LuInAl₂O₆ (P-3m1, no. 164); HSE06; volume: 11.1 Å³ per atom